DFT results

tetragonal CsIn4I5 (I4/m, No. 87) was studied in SG4, where its electron effective mass m* equals 0.47 m_e.
Bi4Te3S3 (Pmn21) was studied in r2SCAN+D4, where its electron effective mass m* equals 0.29 m_e.
Within PBEsol, K2TlInI4 (P2/m) is found to have an electron effective mass m* of 0.39 m_e.
monoclinic Rb2KNaPt2C4 (Cm, No. 8) was studied in mBEEF (remark: doubtful: the cell isn't fully relaxed), where its electron effective mass m* equals 0.26 m_e.